According to HSE03, ordered IrCo2Al0.5Ga2.5 (I4/mmm) (remark: doubtful) has an alloy formation enthalpy from the P4/mmm parent compounds IrCo2Al3 and IrCo2Ga3 of 12.96 meV atom⁻¹.